- MnNb2S4Se2 [P3m1], no spin: r2SCAN+rVV10 electronic DOS in a window of about ±0.4 eV centered on the Fermi energy 0.749 states/eV per atom
- Co2NiIr2Al5 [P-1], C2/m order: HSEsol electronic DOS in a window of about ±0.4 eV centered on the Fermi energy 0.212 states/eV per atom, spin polarization around the Fermi energy 22.32 %, maximum atom-resolved spin moment 1.373 μB
- ZrHf₃Se₃Te₅ [No. 156], at p = 3 GPa: DFT (LDA) electronic DOS in a window of about ±0.4 eV centered on the Fermi energy 0.270 states/eV per atom
- Sr3Rh7Cu2 [R-3m]: hybrid DFT (HSE06) electronic DOS in a window of about ±0.4 eV centered on the Fermi energy 0.640 states/eV per atom
- Ag₇AuCd₂Sb (silver gold cadmium antimonide) [No. 8], cell parameters taken from Ag₇AuGa₂Sb: DFT (r2SCAN) electronic DOS in a window of about ±0.4 eV centered on the Fermi energy 0.249 states/eV per atom
- BaVS2H [P4/mmm]: N12 electronic DOS in a window of about ±0.4 eV centered on the Fermi energy 0.652 states/eV per atom, maximum atom-resolved spin moment 1.556 μB
- SnPb₂Si₃C₆ [No. 1]: DFT (r2SCAN) electronic DOS in a window of about ±0.4 eV centered on the Fermi energy 0.093 states/eV per atom
- TiHf₃C₂O₂ [No. 164]: SCAN+rVV10 electronic DOS in a window of about ±0.4 eV centered on the Fermi energy 0.256 states/eV per atom
- Sn₃ZrS₅Te₃ [No. 156], at p = 1.5 GPa: LAK electronic DOS in a window of about ±0.4 eV centered on the Fermi energy 0.198 states/eV per atom
- PuAl₂ intermetallic [No. 65]: HISS electronic DOS in a window of about ±0.4 eV centered on the Fermi energy 0.288 states/eV per atom, maximum atom-resolved spin moment 4.755 μB
- KBaMo₆S₆ (potassium barium molybdenum sulfide) [No. 174]: r2SCAN+SOC electronic DOS in a window of about ±0.4 eV centered on the Fermi energy 0.335 states/eV per atom
- Ni₂AgAuSe₈ (nickel silver gold selenide) [No. 12]: optPBE-vdW electronic DOS in a window of about ±0.4 eV centered on the Fermi energy 0.475 states/eV per atom
- SnPb₅S₅Te [No. 156]: DFT (LDA) electronic DOS in a window of about ±0.4 eV centered on the Fermi energy 0.071 states/eV per atom
- ScCoBC [Pmc21]: AM05 electronic DOS in a window of about ±0.4 eV centered on the Fermi energy 0.615 states/eV per atom
- Mn₂FePt₉ intermetallic [No. 164]: MS-B86bl electronic DOS in a window of about ±0.4 eV centered on the Fermi energy 0.715 states/eV per atom, spin polarization around the Fermi energy 9.34 %, maximum atom-resolved spin moment 3.985 μB
- PdAg₃Au₃In₅ intermetallic [No. 156], cell parameters taken from PdNi₃Au₃In₅: DFT (r2SCAN) electronic DOS in a window of about ±0.4 eV centered on the Fermi energy 0.347 states/eV per atom
- TaPt₆Pb intermetallic [No. 38], (100) biaxial strain, ε∥ = +1%, ε⊥ = 0: DFT-PBEsol electronic DOS in a window of about ±0.4 eV centered on the Fermi energy 0.534 states/eV per atom, elastic strain energy 4.574 meV atom⁻¹, mean in-plane stress (negative in compression) 4.355 GPa
- ScNb₂O₆ (scandium niobium oxide) [No. 14]: DFT-PBEsol electronic DOS in a window of about ±0.4 eV centered on the Fermi energy 0.384 states/eV per atom
- Ca₂CrP₃ (calcium chromium phosphide) [No. 2], (001)-plane biaxial strain: -2%: DFT (LDA) electronic DOS in a window of about ±0.4 eV centered on the Fermi energy 0.452 states/eV per atom
- Pd₂AuTe₆ (palladium gold telluride) [No. 162], P3̄1m ordering, 67% unlike pairs: OFR2 electronic DOS in a window of about ±0.4 eV centered on the Fermi energy 0.513 states/eV per atom
- TaPd₉Ga₂ intermetallic [No. 139], I4/mmm ordering, 67% unlike pairs: hybrid DFT (HSE06) electronic DOS in a window of about ±0.4 eV centered on the Fermi energy 0.258 states/eV per atom
- Ni₆Al₅Si (nickel aluminum silicide) [No. 65]: BLYP electronic DOS in a window of about ±0.4 eV centered on the Fermi energy 0.371 states/eV per atom
- VTlS₂O₈ [No. 12]: DFT-PBEsol electronic DOS in a window of about ±0.4 eV centered on the Fermi energy 0.275 states/eV per atom, spin polarization around the Fermi energy 100 %, maximum atom-resolved spin moment 1.848 μB
- Ba3CoNb2O9 [P-3m1]: DFT (r2SCAN) (remark: doubtful) electronic DOS in a window of about ±0.4 eV centered on the Fermi energy 0.236 states/eV per atom
- Sr3RuSe6 [R-3c]: MS-PBEl (remark: doubtful: the average over energy may be far from the value at the Fermi level itself, and can even change the other way) electronic DOS in a window of about ±0.4 eV centered on the Fermi energy 0.593 states/eV per atom
- InYTe₂ (indium yttrium telluride) [No. 123]: DFT (LDA) electronic DOS in a window of about ±0.4 eV centered on the Fermi energy 0.388 states/eV per atom
- Fe₃Pt₁₂Al intermetallic [No. 123]: DFT (r2SCAN) (remark: not the ground state) electronic DOS in a window of about ±0.4 eV centered on the Fermi energy 0.740 states/eV per atom, spin polarization around the Fermi energy -18.96 %, maximum atom-resolved spin moment 3.547 μB
- Mo₃HfSe₂Te₆ [No. 156], uniaxial strain ε = -1.2% along [0001]: r2SCAN+rVV10 electronic DOS in a window of about ±0.4 eV centered on the Fermi energy 0.201 states/eV per atom
- HfZrB (hafnium zirconium boride) [No. 11], P21/m ordering, 64% unlike pairs: DFT-PBEsol electronic DOS in a window of about ±0.4 eV centered on the Fermi energy 0.626 states/eV per atom, energy difference ΔE with respect to the P2/m ordered configuration 1.298 meV atom⁻¹
- Ta₂WFe intermetallic [No. 123], magnetic ordering: ferromagnetic: DFT (r2SCAN) electronic DOS in a window of about ±0.4 eV centered on the Fermi energy 0.657 states/eV per atom, spin polarization around the Fermi energy 22.04 %, maximum atom-resolved spin moment 1.679 μB
- W18O49 [P2/m], +1.5% biaxial strain in the (001) plane: hybrid DFT (HSE06) (remark: doubtful: the cell isn't fully relaxed) electronic DOS in a window of about ±0.4 eV centered on the Fermi energy 0.160 states/eV per atom, elastic strain energy 9.093 meV atom⁻¹, mean in-plane stress (negative in compression) 7.339 GPa
- MgGeSbAs [Ama2], C2 order with 58% unlike pairs: hybrid DFT (HSE06) electronic DOS in a window of about ±0.4 eV centered on the Fermi energy 0.151 states/eV per atom